Calculated properties

Within DFT-HSE06, AsSc₃Se (space group P2₁/m) is found to have a DOS within ~0.4 eV of EF of 0.461 states/eV per atom.
Within r²SCAN+rVV10, a zinc atom occupying a copper lattice site (next to 6 Cu and 6 Ni) in CoCu₂Ni (space group P6̄m2) (25% Zn doping) is found to have a DOS within ~0.4 eV of EF of 0.631 states/eV per atom, a DOS spin polarization near EF of -37.75 %, a cell spin magnetic moment of 4.293 μB and a maximum local spin moment of 1.956 μB.
Within DFT-HSE06, AgPd₂Zn (space group Fm3̄m) is found to have a DOS within ~0.4 eV of EF of 0.173 states/eV per atom.
Within DFT-PBEsol, Ru2Al3 (space group I4/mmm) is found to have a DOS within ~0.4 eV of EF of 0.354 states/eV per atom.
A neutral vacant molybdenum site (next to 3 S and 3 Se) in Mo₃ReS₄Se₄ (space group Imm2) (24-atom host supercell) was studied in DFT-HSE06, where its DOS within ~0.4 eV of EF equals 0.272 states/eV per atom.
A tin atom occupying an aluminum lattice site in AgAlScZn (space group F4̄3m) (1 of 8 replaced) was studied in WC, where its DOS within ~0.4 eV of EF equals 0.349 states/eV per atom.
Within rev-vdW-DF2, a lead atom occupying a silver lattice site in Ag₂Au₄La (space group I4/mmm) (25% Pb doping) is found to have a DOS within ~0.4 eV of EF of 0.418 states/eV per atom.
Pd3Cu2Au3 (space group Amm2) was studied in rSCAN, where its DOS within ~0.4 eV of EF equals 0.469 states/eV per atom.
Within DFT-PBEsol, an aluminum atom occupying a nickel lattice site (site 1 of 3) in CoNi₇ (space group P6̄m2) (1 of 21 replaced) is found to have a DOS within ~0.4 eV of EF of 1.403 states/eV per atom, a DOS spin polarization near EF of -65.90 %, a cell spin magnetic moment of 16.6 μB and a maximum local spin moment of 1.779 μB.
A ruthenium atom occupying an iron lattice site in Al₂Fe₃Ge (space group P6₃/mmc) (1 of 18 replaced) was studied in DFT-PBEsol, where its DOS within ~0.4 eV of EF equals 0.619 states/eV per atom, its DOS spin polarization near EF equals -39.19 %, its cell spin magnetic moment equals 25.84 μB and its maximum local spin moment equals 1.657 μB.
Within HISS, Al₂AuZr₂ (space group C2/m) is found to have a DOS within ~0.4 eV of EF of 0.402 states/eV per atom.
Within r²SCAN+rVV10, a nitrogen atom occupying a selenium lattice site in SeTa₂ (space group P4/nmm) (1 of 8 replaced) is found to have a DOS within ~0.4 eV of EF of 0.463 states/eV per atom.
A neutral Ga vacancy (site 2 of 4) in Ce2NiGa10 (space group I4/mmm) (26-atom cell) was studied in DFT-PBEsol (remark: doubtful), where its DOS within ~0.4 eV of EF equals 1.592 states/eV per atom, its DOS spin polarization near EF equals 42.69 % and its cell spin magnetic moment equals 2.334 μB.
Within DFT-HSE06, Au6InSn3 (space group Cmc21) is found to have a DOS within ~0.4 eV of EF of 0.311 states/eV per atom.
Within DFT-PBEsol, AlCd₂Mg₃Sc₂ (space group Immm) is found to have a DOS within ~0.4 eV of EF of 0.490 states/eV per atom.
Within DFT-r2SCAN, a neutral Zr-on-Hf antisite (next to 4 S) in Hf3ZrS7Te (space group Pm) (24-atom cell) (remark: doubtful: the average over energy may be far from the value at the Fermi level itself, and can even change the other way) is found to have a DOS within ~0.4 eV of EF of 0.127 states/eV per atom.